Simulation summary

According to HSE06 on r2SCAN+rVV10 geometries, a 4-layer stack of BN in Ab Ca Bc Cb stacking (stacking sequence read from the bottom up, capital letters denote anions) (remark: not checked against measurements) has a vacuum-aligned VBM (upper-side vacuum as zero, at 0.95 of the Γ-to-K path) of -6.626 eV, a layer-projected weight of the valence band maximum (VBM) on layer 1 from the bottom of 0.00 %, a layer-projected weight of the valence band maximum (VBM) on layer 2 from the bottom of 1 %, a layer-projected weight of the valence band maximum (VBM) on layer 3 from the bottom of 38 %, a layer-projected weight of the valence band maximum (VBM) on layer 4 from the bottom of 61 % and a CBM at M vs. vacuum (top surface) of -1.075 eV.
At the rev-vdW-DF2 with spin-orbit coupling level, a parallel bilayer of MoSe2 in AbA BcB stacking (under a vertical pressure of 4 GPa, sites lettered from the bottom, anions in capitals) (remark: not checked against measurements) shows an Ev(Γ) vs. top-surface vacuum level of -5.086 eV, a layer-projected weight of the valence band maximum (VBM) on layer 1 from the bottom of 46 %, a layer-projected weight of the valence band maximum (VBM) on layer 2 from the bottom of 54 %, a conduction band minimum at 0.56 of the way along Γ–K relative to the top vacuum level of -4.234 eV, a share of the CBM partial charge density in layer 1 from the bottom of 63 % and a share of the CBM partial charge density in layer 2 from the bottom of 37 %.
At the rev-vdW-DF2 with spin-orbit coupling level, a 5-layer stack of WSe2 in AbA BaB CbC BcB CbC stacking (stacking sequence read from the bottom up, capital letters denote anions) (remark: not checked against measurements) shows an Ev(Γ) vs. top-surface vacuum level of -5.014 eV, a layer-projected weight of the valence band maximum (VBM) on layer 1 from the bottom of 11 %, a layer-projected weight of the valence band maximum (VBM) on layer 2 from the bottom of 40 %, a layer-projected weight of the valence band maximum (VBM) on layer 3 from the bottom of 33 %, a layer-projected weight of the valence band maximum (VBM) on layer 4 from the bottom of 14 % and a layer-projected weight of the valence band maximum (VBM) on layer 5 from the bottom of 2 %.
According to rev-vdW-DF2, a 5-layer stack of WS2 in AbA BcB AbA BcB CbC stacking (stacking sequence read from the bottom up, capital letters denote anions) (remark: not checked against measurements) has an energy of the valence band top measured from the vacuum level above of -5.383 eV and a conduction band minimum relative to the top vacuum level of -4.303 eV.
At the optB86b-vdW level, a 6-layer MoS2 nanosheet in an AbA-BcB-CaC-AbA-BcB-CaC arrangement (stacking sequence read from the bottom up, capital letters denote anions) (remark: not checked against measurements) shows an energy of the valence band top measured from the vacuum level above of -5.591 eV and a conduction band minimum relative to the top vacuum level of -4.718 eV.
At the rev-vdW-DF2 with spin-orbit coupling level, monolayer α-In2Se3 (tetrahedral side up) atop monolayer α-In2Se3 (tetrahedral side down) in the AbBcA BaCcB arrangement (biaxial strain of +2%, stacking sequence read from the bottom up, capital letters denote anions) (remark: not checked against measurements) shows a vacuum-aligned VBM (upper-side vacuum as zero, at 0.42 of the Γ-to-K path) of -5.213 eV, a layer-projected weight of the valence band maximum (VBM) on layer 1 from the bottom of 51 %, a layer-projected weight of the valence band maximum (VBM) on layer 2 from the bottom of 49 %, a CBM energy at the Γ point referenced to the top-surface vacuum level of -4.948 eV, a share of the CBM partial charge density in layer 1 from the bottom of 49 % and a share of the CBM partial charge density in layer 2 from the bottom of 51 %.